Simulation summary

Mn5Ga3 (Cmmm) by r²SCAN+DMFT at 600 K with a fixed double counting → resistivity's change with a tenth of the assumed scattering rate 0.00 %, paramagnet's power factor at 600 K by DMFT 0.1 μW/(cm K²), paramagnet's electronic thermal conductivity at 600 K by DMFT 7.6 W/(m K)
Mo2GaC MAX phase (P63/mmc) by DFT-r2SCAN → resistivity at 300 K of a square wire 8 nm wide in r2SCAN, with any correction for spin-orbit coupling 32.4 μΩ cm, Drude lifetime of the electrons at 300 K in r2SCAN, with any correction for spin-orbit coupling 5.6 fs, phonon-limited resistivity at 77 K by Ziman's formula in r2SCAN, with any correction for spin-orbit coupling 4.34 μΩ cm, plasma energy in r2SCAN, with any correction for spin-orbit coupling 5.24 eV, rise of the phonon-limited resistivity with temperature at 300 K in r2SCAN, with any correction for spin-orbit coupling 0.392 % per K, ratio of the highest to the lowest resistivity by direction in r2SCAN, with any correction for spin-orbit coupling 2.94